{"formula": "hexagonal Zr2MoAl3", "sg": "No. 194", "xc": "r2SCAN", "incompressibility [GPa]": 133}
{"formula": "monoclinic Sr5Cr2N6", "sg": "No. 15", "xc": "r2SCAN", "rigidity modulus [GPa]": 40, "modulus of elasticity in tension [GPa]": 104}
{"formula": "rhombohedral ScHf2TiC4", "sg": "No. 166", "xc": "r2SCAN", "formation energy [eV atom⁻¹]": -0.9}
{"formula": "triclinic Ti13S24", "sg": "No. 2", "xc": "r2SCAN", "elongation ratio of the Wulff shape": 1.07, "flatness of the minimum-surface-energy crystal shape": 2.22, "area fraction of the dominant facet family in the Wulff shape [%]": 37, "average surface energy γ_avg of the Wulff particle [J/m^2]": 0.37, "5 nm particle formation energy [eV atom⁻¹]": -1.471, "sphericity of the Wulff shape": 0.82}
{"formula": "(11-3) monoclinic Bi2Sc3SbO12 surface", "sg": "No. 13", "xc": "r2SCAN+rVV10", "remark": "about 0.6 eV less on a face of like energy", "E_vac − E_CBM (semilocal DFT) [eV]": 5.96, "ionisation potential from a semi-local functional [eV]": 7.82}
{"formula": "(11-23) rhombohedral Zr4V2W3Re3 surface", "sg": "No. 166", "xc": "r2SCAN", "E_surf [J/m^2]": 3.1}
{"formula": "orthorhombic Tl2UCl5", "sg": "No. 62", "xc": "r2SCAN+rVV10", "mean atomic volume [Å³/atom]": 28}
{"formula": "(111) tetragonal CoPdPt2 surface", "sg": "No. 123", "xc": "RPBE", "adsorption energy of intact O2 (RPBE) [eV]": -0.65}